Calculated properties

Sc3ZnAl3Si2 (P-62m) was studied in r2SCAN, where its E_form equals -0.61 eV per atom.
Within r2SCAN, monoclinic AlGa₃Se₄Te₂ (Cm) is found to have a volume of 27.9 Å^3/atom.
Within SCAN, trigonal Re₃MoSe₂Te₆ (P3m1) is found to have a density of electronic states g(E) within roughly 0.4 eV on either side of the Fermi level of 0.479 states/eV per atom, a spin polarisation of the electronic states near the Fermi level of 31.80 % and a largest local spin magnetic moment μ_spin of 0.921 Bohr magnetons.
monoclinic La₃YB₄S₁₂ (Pm) was studied in r2SCAN, where its lowest zone-centre optic mode frequency (negative when imaginary) equals 32.07 cm-1, its ε∞ (isotropic average) equals 5.300 and its n∞ (orientational average) equals 2.302.